| Crystal | Symmetry | Theory | net magnetization [μ_B/atom] |
|---|---|---|---|
| Na2Se2O7 | Pnma | HSE06 | 0.00 |
| RaTi2Sb2 | I4/mmm | r2SCAN | 0.00 |
| SrCuSb₂O₅ | R-3 | r2SCAN | 0.00 |
| InSi₃N₅ | Imm2 | r2SCAN | 0.00 |